Simulation summary

Q: What does B2GP-PLYP-D3(BJ)//ωB97X-D3(BJ) give for the fragmentation of an isolated Pt(CO)₂(PF₃) molecule into Pt(CO)(PF₃)⁻ and CO upon electron attachment (remark: not checked against measurements)?
A: The minimum energy thermochemically required for the reaction at 0 K is 0.24 eV.

Q: What does ωB97M-V//r²SCAN+rVV10 give for the ligand transfer F* + B(CH3)3 → CH3* + BF(CH3)2, which hands CH3 to a top Zn atom (originally bonded to 4 F and 1 O) on fluorinated wurtzite ZnO(101̄0) with 11.9 F/nm² (A = 1.34 nm² per surface cell) (remark: not checked against measurements; the surface is metastable, as it has a lower form)?
A: The E_ads before reaction (negative = bound) is -0.48 eV, the E_rxn, isolated reactants to isolated products is -0.02 eV, the reaction energy from the separated reactants to the adsorbed products, before desorption is -0.64 eV, the reaction energy of the product desorption step is 0.62 eV and the energy of reaction from isolated reactants to desorbed products, with the surface in its most stable structure found is -0.15 eV.

Q: What does r²SCAN+rVV10 give for polar orthorhombic (Pca21) HfO2 with Sc on 6.25% of the cation sites and compensating vacancies on 1.56% of the O sites ((001) film at -3% biaxial strain, one quasi-random Hf30Sc2O63 cell, single domain, axis 1 the long one and 3 along the polarization as counted from fluorite) (remark: not checked against measurements)?
A: The elastic modulus C11 is 487 GPa, the elastic modulus C22 is 416 GPa, the elastic modulus C33 is 453 GPa, the elastic modulus C23 is 168 GPa, the elastic modulus C13 is 156 GPa and the elastic modulus C12 is 228 GPa.

Q: What does RPBE + harmonic transition-state theory on rescaled r²SCAN geometries and vibrations give for migration of the S interstitial in TiSi₂ [Fddd] (S on Si site at equilibrium with that atom displaced, a ≤ b ≤ c setting, along the slowest direction [100]) (remark: not checked against measurements; most of the impurity would be trapped at vacancies, so a measured diffusivity would be lower)?
A: The base-10 logarithm of the diffusivity D (m²/s) at 100 °C is -21.6, the base-10 logarithm of the diffusivity D (m²/s) at 400 °C is -15.0, the base-10 logarithm of the diffusivity D (m²/s) at 800 °C is -11.9, the diffusion E_a (local Arrhenius slope, 400 °C) is 1.10 eV and the log10 D_0 (D_0 in m²/s, T = 400 °C) is -6.8.

Q: What does transition-state theory on optB88-vdW//r²SCAN+rVV10 give for HfCl4 adsorbed on a full inhibitor layer of butylamine (bound by BuNH2 → C4H11N*; 1.7 per nm²) on amorphous Si₃N₄ surface with 4.3 NH₂ nm⁻² and 4.3 NH nm⁻² (A = 1.16 nm², P = 10 Pa) (remark: not checked against measurements; one patch of a glass that a learned potential made; the slab has a lower form; with estimated vibrations)?
A: The log10 θ_mol,eq (fractional, non-reactive) at 250 °C is 0.0.

Q: What does r²SCAN+rVV10 give for yttrium-doped zinc blende GaN, 41.7 at.% on the cation sublattice (cell and ions relaxed to zero stress, single Ga₂₈Y₂₀N₄₈ SQS cell)?
A: The effective coordination number of Ga is 4.0, the mean interatomic distance from Ga to its bonded neighbors is 1.981 Å, the effective coordination number of Y is 4.0, the mean interatomic distance from Y to its bonded neighbors is 2.234 Å, the effective coordination number of N is 3.6 and the mean interatomic distance from N to its bonded neighbors is 2.046 Å.

Task: estimate the r²SCAN+rVV10 result for one triplet O2 molecule in borophosphosilicate glass (BPSG) with 3 B and 2 P atoms per 14 Si atoms (Si₂₈B₆P₄O₇₅ cell) (at one cell's bottleneck, in a ring of 5 Si, 1 B, 1 P and 7 O atoms, centred 2.21 Å from the nearest atom of the undisturbed glass, closest contact O to B 2.46 Å) (remark: the glass is a bond-switching model; the search can miss sites where the gas takes an electron or reacts).
Answer: diffusion jump length λ 7.1 Å, net displacement of the most displaced host atom in the barrier-crossing event 0.1 Å, diffusion barrier of that individual hop from its less stable site, with coarser settings 0.62 eV and migration energy E_m for that individual jump from its deeper side, computed with coarser settings 0.65 eV

Task: estimate the r2SCAN result for a pair made of a B-on-Si substitution and an O vacancy in α-quartz SiO₂ (charge +1, C1 symmetry, local vibrational mode: the 3rd highest of 4, in a phonon gap).
Answer: mode kinetic energy fraction on the 3rd-largest contributor of 3 nearby Si atoms 0.02